Computed values

Formula; Symmetry; Method; Energy of formation [eV per atom]
CaAlSiO3N; Pnma; DFT-r2SCAN; -2.6
CaAl₄As₄; P-3m1, No. 164; DFT-r2SCAN; -0.7
CuFe₂InSe₄; I-42m, No. 121; DFT-r2SCAN; -0.4
Ta₂CAs₂; R-3m, No. 166; vdW-DF3-opt2; -0.4
ZnMn₂O₃; Imm2, No. 44; r2SCAN+U; -1.9
Ag₃In₂O₄; P-3m1, No. 164; DFT-r2SCAN; -1.1
WCoB; Pnma; DFT-r2SCAN; -0.4
CaLaNiN₂; Pnma, No. 62; DFT-r2SCAN; -1.0
Y₁₄N₉S₅; R-3m, No. 166; DFT-r2SCAN; -2.1
TlTiSe2; P63/mmc; DFT-PBEsol; -0.9
Tl2AgBrCl2; Pnma; DFT-r2SCAN; -0.9
MgBe4Te5; I-4; HSEsol; -0.6
Mg2InB2; R-3m; r2SCAN+rVV10; -0.1
Bi₂OSe₂; P4/nmm, No. 129; DFT-r2SCAN; -0.7
SrPtH₄; Immm, No. 71; r2SCAN+rVV10; -0.6
TiFe₄Co₄ZnGa₂; I-4m2, No. 119; DFT-r2SCAN; -0.1